Task: estimate the DFT (r2SCAN) result for Zr₂Ni₂Bi [P4/mbm, tetragonal].
Answer: real part of the relative permittivity at 633 nm 4.1 and optical dielectric constant (imaginary part, 633 nm) 25

Q: What does DFT (r2SCAN) give for Sr₂Ag₂Ga [C2/m, monoclinic]?
A: The imaginary part of the dielectric constant due to interband transitions at 3 eV is 5.2 and the imaginary part of the dielectric constant due to interband transitions at 5 eV is 3.5.